orthorhombic Co$_{2}$Si(100)/tetragonal AgYTe$_{2}$(001) stack by r2SCAN+rVV10 → shortest nearest-neighbour distance across the interface 2.49 Å, interfacial dipole energy -0.25 eV
hexagonal C(0001)/orthorhombic BaSi$_{2}$O$_{5}$(100) stack by r2SCAN+rVV10 → shortest nearest-neighbour distance across the interface 3.25 Å, interfacial dipole energy 0.04 eV
hexagonal Zr$_{3}$Al$_{3}$C$_{5}$(0001)/orthorhombic CaNb$_{2}$O$_{6}$(100) stack by r2SCAN+rVV10 → shortest nearest-neighbour distance across the interface 1.72 Å, interfacial dipole energy 2.53 eV
hexagonal LaCu$_{2}$(10$\bar{1}$1)/hexagonal MoSe$_{2}$(0001) stack by r2SCAN+rVV10 → shortest nearest-neighbour distance across the interface 2.51 Å, interfacial dipole energy -1.23 eV
tetragonal CdSnP$_{2}$(100)/tetragonal ZnGeAs$_{2}$(100) stack, coincidence cell 2 by r2SCAN+rVV10 → smallest atom-to-atom distance between the two slabs 2.34 Å
cubic YMg(110)/tetragonal PbTiO$_{3}$(100) stack by r2SCAN+rVV10 → shortest nearest-neighbour distance across the interface 2.02 Å, interfacial dipole energy 0.10 eV
cubic ScNi$_{2}$(111)/cubic CdSe(110) stack by r2SCAN+rVV10 → shortest nearest-neighbour distance across the interface 2.35 Å, interfacial dipole energy -0.60 eV
Fm-3m NbC(100) on P-4m2 InGaP2(112) [zincblende (110)] by r2SCAN+rVV10 → shortest nearest-neighbour distance across the interface 2.65 Å, interfacial dipole energy -0.96 eV
tetragonal CuAl$_{2}$(101)/tetragonal AgGaSe$_{2}$(101) stack by r2SCAN+rVV10 → shortest nearest-neighbour distance across the interface 2.39 Å, interfacial dipole energy 0.20 eV
hexagonal Ta$_{2}$GaC(0001)/monoclinic V$_{2}$O$_{5}$(001) stack by r2SCAN+rVV10 → shortest nearest-neighbour distance across the interface 1.97 Å, interfacial dipole energy -2.09 eV
monoclinic Hf$_{2}$Te(100)/monoclinic ZnWO$_{4}$(110) stack by r2SCAN+rVV10 → shortest nearest-neighbour distance across the interface 2.08 Å, interfacial dipole energy -1.46 eV
tetragonal CoPt(100)/orthorhombic La$_{3}$TaO$_{7}$(001) stack by r2SCAN+rVV10 → shortest nearest-neighbour distance across the interface 1.87 Å, interfacial dipole energy 1.05 eV